Calculated properties

According to DD-r2SCAN, P on Si's site next to Sn on Si's site in alpha-quartz SiO2 (P3221) (net spin 1 μB at charge 0 and 0 μB at charge -1, in a metastable form at charge -1) (remark: such values missed their lab check) has an emission width at 0 K (electron capture at charge 0) of 0.63 eV and an emission width at 0 K (hole capture at charge -1) of 0.61 eV.

According to harmonic transition-state theory on rev-vdW-DF2, the reaction Ir(MeCp)(chd)* → Ir(chd)* + (MeCp)* on Ir(111) precovered with 5.6 CO per nm² (1.61 nm² cell, chd: 1,3-cyclohexadiene) (remark: this method missed its lab check on clean surfaces' barriers; includes a transfer of charge that depends on the cell, and is probably overstated; DFT didn't follow the whole path) has a log10 of the forward rate constant in s⁻¹ (200 °C) of 3.9, a log10 of the forward rate constant in s⁻¹ (300 °C) of 5.4 and a log10 of the forward rate constant in s⁻¹ (400 °C) of 6.4.

At the DD-PBE0 on HSE06 geometries level, interstitial Au in 4H-SiC (P63mc) (4H polytype, charge 0, spin 1/2, about C1 symmetry, nucleus: C with 3 Si at 1.81 to 1.90 Å and 1 Au at 2.01 Å, 2.43 Å from the atom with the most spin) (remark: this charge is never the stable one) shows an isotropic ¹³C hyperfine coupling a of 21.9 MHz, an axial ¹³C hyperfine coupling b (A∥ = a + 2b) of 7.34 MHz and a net spin on the atom (in its Voronoi cell) of 0.071 electrons.

At the optB88-vdW//rev-vdW-DF2 level, H2 adsorbed on Al-terminated RuAl(100) precovered with 22.3 O per nm² (1.07 nm² cell) (remark: the same calculation in rev-vdW-DF2 missed its lab check on clean surfaces; the surface itself rearranges; may include a further rebuilding of the surface) shows an adsorption energy (negative if bound) of -0.08 eV and a change in adsorption energy from the clean surface (positive if weaker) of -0.02 eV.

According to r²SCAN, an O atom (bonded to 1 In and 2 Ga; 3.65 Å from the defect) at an O vacancy holding one H (charge -1; as H on metal; the missing O was bonded to 3 Ga; nearest metals Ga at 2.0 Å, Ga at 2.2 Å, Ga at 2.2 Å, Ga at 3.4 Å and In at 3.5 Å) in amorphous In-Ga oxide (In:Ga = 1:5) (remark: not checked against measurements; a learned potential made the glass; it may ionize in a larger cell; metals trap two of the electrons, and in HSE06 such forms are almost never as stable as charge +1; without the cell's charged background, about 0.2 eV higher per unit of positive charge; with the core hole its sign may differ) has an initial-state O 1s binding-energy shift (relative to its element's mean in the defect-free film) of -0.15 eV and an initial-state O 1s binding-energy shift (relative to the same atom without the defect) of -0.10 eV.

At the r2SCAN + T-matrix and Boltzmann transport level, Sb_Zn in sphalerite zinc telluride (+1 charge state, 1 × 10²⁰ defects per cm³, excluding phonon scattering by free carriers) (remark: this method missed its lab check on dopants that give free carriers; the defect's scattering is probably a little low) shows a mean phonon-defect scattering rate (0.5 THz) of 1.6 ns⁻¹, a mean phonon-defect scattering rate (1 THz) of 210 ns⁻¹, a mean phonon-defect scattering rate (1.5 THz) of 66 ns⁻¹ and a mean phonon-defect scattering rate (2 THz) of 39 ns⁻¹.

According to TASK on r2SCAN geometries, hexagonal SiC (4H, P6₃mc) with 1.3×10²¹ Be atoms/cm³ occupying 2.78% of the Si positions (ordered array of neutral impurities on hexagonal (h) sites, 4 nearest-neighbor C, pure host's r2SCAN lattice, local symmetry 3m, spin-orbit coupling neglected) (remark: not checked against measurements; another form is close in energy, and other methods may prefer it) has a magnetic moment per dopant of 0.42 μB, a magnetic moment on Be of 0.02 μB and a magnetic moment on Be's neighbors of 0.17 μB.

At the RPBE//rev-vdW-DF2 level, the reaction Mo((CH3)3CN)2(N(CH3)2)2* → Mo((CH3)3CN)(N(CH3)2)2* + (CH3)3CN* on Si-terminated tetragonal MoSi2(112) precovered with 4.8 Cl per nm² (surface cell area 1.65 nm²) (remark: the surface itself rearranges; the layer rearranges into a higher form than its reference, and a lower one may exist; the clean surface was searched harder than the layer; only an estimate, as no saddle converged; it binds differently on the clean surface; the clean surface's value is doubtful) shows an energy of the transition state less that on the clean surface, both relative to the gas of 4.12 eV.

At the harmonic transition-state theory on r2SCAN+rVV10//rev-vdW-DF2 level, H2_ads → 2 H_ads on Mo(321) (preadsorbed Cp, 2.4 nm⁻²) (surface cell area 1.67 nm²) (remark: the same calculation in rev-vdW-DF2 missed its lab check on clean surfaces' barriers; the layer has a lower arrangement that the search missed) shows a log10 of the forward rate constant in s⁻¹ (200 °C) of 12.1, a log10 of the forward rate constant in s⁻¹ (300 °C) of 12.3, a log10 of the forward rate constant in s⁻¹ (400 °C) of 12.4, a log10 of the backward rate constant in s⁻¹ (300 °C, per site at unit coverages) of 3.9 and a log10 of the reaction probability per collision from the gas (300 °C, if the layer doesn't block it) of 0.0.

At the DD-RSH-CAM level, C_Mg in cubic ordered Mg0.125Zn0.875Se (F-43m) (chemically ordered alloy) shows a zero phonon line (electron capture at charge +2) of 1.91 eV, a relaxation energy (electron capture at charge +2) of 0.72 eV, a mean phonon energy (electron capture at charge +2) of 19 meV, a lower bound on the Huang Rhys factor (electron capture at charge +2) of 37.6, a classical barrier to nonradiative capture (electron capture at charge +2) of 0.49 eV and an emission peak if radiative (electron capture at charge +2) of 1.19 eV.

According to optB88-vdW//rev-vdW-DF2, Al(CH3)3Cl(a) → Al(CH3)3(a) + Cl(a) on the Rh(100) facet (remark: this method puts whole depositions too far uphill) has a reaction energy (each species adsorbed separately) of -1.20 eV.

According to HSE06, Al_Ga-Be_Ga in wurtzite gallium(III) nitride (P63mc) (charge 0, spin 1/2, about Cs symmetry, nucleus: Ga with 4 N at 1.93 to 1.95 Å, 1.94 Å from the atom with the most spin, mean of 2 alike) (remark: the isotropic part lacks core polarization) has a principal ⁶⁹Ga hyperfine value (smallest in size) of -94.0 MHz, a principal ⁶⁹Ga hyperfine value (middle in size) of -95.0 MHz and a principal ⁶⁹Ga hyperfine value (largest in size) of -96.0 MHz.

At the ωB97M-V/SMD//B3LYP-D4 level, the third transition state in the aqueous oxidation of the Si-Si bond of SiH2(OH)-SiH3 (a cluster model of silicon) by H2O2 with F⁻ (3 further explicit waters, etchant at 1 mol/L, its parts already together, multistep oxidation; at this point: Si-O forms, Si-Si breaks, O-O breaks and H transfer) shows a Si-Si Wiberg bond order (bond to the leaving group) of 0.70, an intrinsic atomic orbital charge on the central Si of 1.02 e and an intrinsic atomic orbital charge on the leaving Si of 0.28 e.

At the r²SCAN level, InGaZnO4 (R3m) with Ti on 4% of the In sites (4.9×10²⁰ cm⁻³) (crystal with Ga and Zn in separate layers, periodic array of neutral dopants, at the undoped r2SCAN lattice, no spin-orbit coupling) (remark: the same calculation in HSE06 missed its lab check) shows an optical effective mass along c (undoped host with as many electrons in rigid bands) of 0.355 m_e and an optical effective mass perpendicular to c (undoped host with as many electrons in rigid bands) of 0.354 m_e.

At the r²SCAN level, an O atom (bonded to 3 In and 1 Zn; 3.70 Å from the defect) at an O vacancy holding one H (charge -1; as H on metal; the missing O was bonded to 4 In; nearest metals In at 1.8 Å, In at 1.9 Å, In at 2.1 Å, In at 2.8 Å and Ga at 3.7 Å) in amorphous In-Ga-Zn-O (In:Ga:Zn = 5:1:3) (remark: such values missed their lab check; a learned potential made the glass; it may ionize in a larger cell; metals trap two of the electrons, and in HSE06 such forms are almost never as stable as charge +1) shows a quadrupole coupling C_Q of ¹⁷O of -1.00 MHz and a field-gradient asymmetry η of 0.76.

According to rev-vdW-DF2, the surface reaction HI(a) → H(a) + I(a) over Si-terminated NbSi2(10-12) precovered by Si at 9.8 per nm² (surface cell area 1.53 nm²) (remark: not checked against measurements; an adsorbed state may be short-lived) has a reaction energy (each species adsorbed separately) of -1.62 eV.

According to HSE06, La_Zr-La_Zr in ordered Hf0.5Zr0.5O2 (Pc) (polar orthorhombic phase, Hf and Zr in alternate (001) planes, charge -1, spin 1/2, about C1 symmetry, nucleus: Zr with 7 O at 2.02 to 2.28 Å, 2.12 Å from the atom with the most spin) (remark: this charge is never the stable one; the isotropic part lacks core polarization) has an axial ⁹¹Zr hyperfine coupling b (A∥ = a + 2b) of -0.70 MHz.

At the HSE06 on r2SCAN geometries level, Te on Sb's site at the Sb core of the 90° Shockley partial in AlSb (F-43m) (Burgers vector 1/6⟨112⟩, line along ⟨110⟩, glide plane (111), core structure: glide set, with the double-period reconstruction, one defect per 17.5 Å of line) (remark: not checked against measurements) shows a most stable charge state (at the core, Fermi level at mid-gap) of -2 e and a most stable charge state (in the bulk, Fermi level at mid-gap) of 1 e.

According to r2SCAN+rVV10, the reaction CH2* → CH* + H* (decomposition of an adsorbed fragment; the group's H moves to a surface Ge atom that is two bonds from its site) bridging the two atoms of one dimer (Ge and Ge) on otherwise bare Si(001) 2×1 surface whose outermost layer is Ge (2.36 nm² supercell) has a H-Ge distance at the transition state (a bond that the reaction forms) of 1.64 Å, a C-H distance at the transition state (a bond that the reaction breaks) of 2.10 Å and a lower bound on the transition state's imaginary frequency of 760 cm-1.

At the r²SCAN level, an O atom (bonded to 1 Ga and 3 Zn; 3.11 Å from the defect) at an O vacancy (charge +2; the missing O was bonded to 1 Ga and 3 Zn; nearest metals Zn at 2.3 Å, Zn at 2.4 Å, Zn at 2.5 Å, Ga at 3.1 Å and Zn at 3.4 Å) in amorphous Ga-Zn-O with Ga:Zn = 1:5 (remark: such values missed their lab check; a learned potential made the glass; includes a lasting rearrangement of the glass) shows a quadrupole coupling C_Q of ¹⁷O of 2.26 MHz and a field-gradient asymmetry η of 0.36.

At the RPBE on r2SCAN geometries level, vacancy-assisted osmium migration in cubic niobium monocarbide (Fm-3m) (substitutional on the Nb site, paired with V_Nb) (remark: not checked against measurements; the ideal crystal is unstable in this method) shows a solute-vacancy binding energy (positive if they attract) of 0.30 eV.

According to a mean-field microkinetic model on r2SCAN+rVV10//rev-vdW-DF2 (worse than guessing on published processes), thermal ALD of CoSi2 on Si-terminated CoSi2(111) from CoH(PF3)4, then SiHCl3, then H2 (doses: 10 Pa for 2 s then 100 Pa for 10 s then 100 Pa for 10 s, with 5 s purges) (remark: this model missed its lab check; growth from the precursor alone may be false; some by-products' volatility is assumed; no growth of CoSi2; that may be false, as this functional puts deposition too far uphill; not yet steady) has a net Co growth per cycle (300 °C) of 0.00 atoms/nm², a net Si growth per cycle (300 °C) of 0.028 atoms/nm², a net Co growth per cycle (400 °C) of 0.00 atoms/nm² and a net Si growth per cycle (400 °C) of 0.011 atoms/nm².

According to binary-encounter-Bethe (BEB) theory on G0W0 levels//ωB97X-D3(BJ), gaseous V(SH)2 (name: bis(sulfanyl)vanadium) (remark: not checked against measurements) has a total electron-impact ionization cross section at 70 eV of 12.9 Å², a total electron-impact ionization cross section at 100 eV of 12.2 Å², a total electron-impact ionization cross section at 200 eV of 9.40 Å², a total electron-impact ionization cross section at 500 eV of 5.43 Å² and a total electron-impact ionization cross section at 1000 eV of 3.28 Å².

According to optB88-vdW on rev-vdW-DF2 geometries, an ordered monolayer of the phosphonic acid C18H39O3P (R-PO(OH)2 → RPO3H* + ½ H2, R = octadecyl) on bare Ru(0001) (4.54 molecules per nm², 2 per cell) (remark: not checked against measurements) has a reaction energy per molecule (from the uncoated surface and the gas, negative if favourable) of -4.26 eV.